First-principles data

Co2Pt (space group Pnma) by DFT (r2SCAN) -> total magnetic moment per atom 1.42 μ_B/atom
Cu₅S₄ (space group I4̄2m) by r2SCAN+rVV10 -> density 5.10 g/cm^3, energy relative to the most stable decomposition products 8 meV atom⁻¹, cohesive energy per atom 3.93 eV per atom, density of states at the Fermi level 0.63 per eV per atom
TmNiGe (space group Pnma) by r2SCAN, for the best-conducting or the mean polarisation (remark: above a zero of ε1 at 1.29 eV that is too damped to count) -> lowest plasmon energy for the electric field along the most conductive direction or averaged over directions 16.45 eV
FeB-type HfSi (space group Pnma), (110) surface by DFT (r2SCAN) -> surface energy per unit area 1.89 J/m2
ZnSn(BO₃)₂ (space group R3̄), temperature: 300, mass of: Zn, mass: 40.1 by Boltzmann equation in the hybrid HSE06, with Zn's mass set to 40.1 -> direction-averaged lattice thermal conductivity κ_lat at 300 K from the HSE06 phonon BTE with one element's atomic mass altered 9.42 W/mK, phonon thermal conductivity κph in the best heat-conducting direction at 300 K from HSE06 Boltzmann transport, with the mass of one atomic species altered 10.56 W/mK, smallest principal value of the HSE06 BTE lattice thermal conductivity tensor at 300 K with the mass of one element artificially altered 7.13 W/mK, κL,max/κL,min at 300 K (HSE06 phonon BTE, mass of one element altered) 1.48, average isotopically pure lattice thermal conductivity at 300 K (BTE, HSE06, atomic mass of one element changed) 9.74 W/mK, mean relative phonon linewidth at 300 K (BTE, HSE06, one element's mass changed) 1.42 %
BaHo2PdO5 (space group P4/mbm) by PBEsol, with HSE06's band energies -> μ(m*_DOS/m0)^(3/2) for electrons 32 cm² V⁻¹ s⁻¹, electron mobility along [001] (tetragonal) or [0001] (trigonal or hexagonal) 3 cm² V⁻¹ s⁻¹
CaAgPO₄ (space group Cmcm) by DFT (r2SCAN) -> average volume per atom 12.8 Å³/atom
Zr₂BS (space group P6₃/mmc) by r2SCAN, from the Fermi surface -> ⟨ωp⟩ 4.08 eV
BeGeP2 (space group I-42d), temperature: 300, bands: hse06, carriers: holes, doping: 19 by phonons at Γ and the response to a field (r2SCAN) -> low-frequency dielectric constant used as input to AMSET 10.7, effective PO phonon energy ħω_PO 46 meV
La₄Sb₂Te (space group I4/mmm) by revTPSS -> average volume per atom 33.4 Å³/atom
KPd₂O₃ (space group R3̄m) by DFT (r2SCAN) -> r2SCAN-BTE κl ∥ a at 300 K 11.20 W/mK, BTE-calculated b-direction phonon thermal conductivity κph at 300 K in r2SCAN 11.20 W/mK, c-axis phonon thermal conductivity κph at T = 300 K (Boltzmann transport equation, r²SCAN meta-GGA) 2.82 W/mK, phonon MFP at 50% of cumulative κL at 300 K from the Boltzmann transport equation with r2SCAN 29.7 nm, r2SCAN-BTE orientationally averaged lattice thermal conductivity at 300 K in the isotopically pure limit 8.76 W/mK, τ_4ph⁻¹/τ_tot⁻¹ for heat-carrying modes (r2SCAN-BTE, T = 300 K) 12.1 %
Hg7In (space group Fm-3m) by DFT (r2SCAN) -> bulk modulus 22 GPa
PrSmS₃ (space group Pnma) by hybrid DFT (HSE06) (remark: 4f levels left out) -> computed bandgap energy 1.50 eV
W₃Si₄ (space group I4/mmm) by phonons alone in PBEsol, at 300 K -> electronic mean free path ℓ at T = 300 K 20.2 nm
Pb₅ZrTi₄O₁₅ (space group Cmm2) by MPB, on r2SCAN with the gap of HSE06 -> min. wavelength for anomalous dispersion (negative β2) in a waveguide 585 nm
HfAg₃ (space group P4/nmm) by r2SCAN+D4 -> average volume per atom 18.4 Å³/atom
Zr10In3Bi3 (space group P-62m) by the Boltzmann equation for a metal (on r2SCAN's electron-phonon coupling, with PBEsol's spin-orbit correction) -> r2SCAN electron mean free path at 300 K, including any spin-orbit correction 3.7 nm, phonon-limited electrical resistivity at 300 K (r2SCAN, including any spin-orbit correction) 85.78 μΩ·cm, ρ(300 K) for 8 nm × 8 nm wire (r2SCAN, SOC-corrected where applicable) 60.3 μΩ·cm, τ_Drude(300 K) 11.3 fs, resistivity along the most resistive direction divided by that along the least resistive (r²SCAN, any spin-orbit correction included) 2.66, electrical resistivity due to phonon scattering at 300 K in the direction of highest conductivity (r²SCAN plus any spin-orbit coupling correction) 50.07 μΩ·cm
RaSn₃O₄ (space group P6̄2c) by Boltzmann equation in r2SCAN -> wave-like tunneling fraction of the lattice thermal conductivity at 300 K from the Boltzmann transport equation with r2SCAN 3.47 %, anisotropy factor κ_lat(max)/κ_lat(min) at T = 300 K from the BTE with the r2SCAN meta-GGA 4.04, lowest directional κL at 300 K (r2SCAN) 2.09 W/mK, mean phonon Γ/ω at 300 K (r2SCAN BTE) 2.06 %, lattice thermal conductivity (κxx + κyy + κzz)/3 at 300 K (r2SCAN, BTE) 4.21 W/mK
Ce₂PtGa (space group Amm2) by DFT (r2SCAN) -> average volume per atom 24.9 Å³/atom
Hf3GeO8 (space group I-42m), (111) surface by DFT (r2SCAN) -> surface energy per unit area 1.58 J/m2
Hf2Au (space group I4/mmm), start: r²SCAN by G0W0@r2SCAN -> quasiparticle renormalization factor Z at EF from G₀W₀ on top of r²SCAN 0.72, band narrowing at EF from r2SCAN to G0W0 0.00 %, G0W0 occupied bandwidth (r2SCAN starting point) 8.84 eV
Y₃ScS₆ (space group R3̄) by DD-RSH-CAM with spin-orbit coupling -> computed bandgap energy 4.01 eV
AsTeSe₃ (space group P2₁/m) by r2SCAN+rVV10 -> average volume per atom 25.9 Å³/atom
ZnAl₂GeN₄ (space group I4̄2m) by Boltzmann equation in r2SCAN -> wave-like tunneling fraction of the lattice thermal conductivity at 300 K from the Boltzmann transport equation with r2SCAN 0.23 %, anisotropy factor κ_lat(max)/κ_lat(min) at T = 300 K from the BTE with the r2SCAN meta-GGA 1.11, lowest directional κL at 300 K (r2SCAN) 73.65 W/mK, mean phonon Γ/ω at 300 K (r2SCAN BTE) 0.43 %, lattice thermal conductivity (κxx + κyy + κzz)/3 at 300 K (r2SCAN, BTE) 79.28 W/mK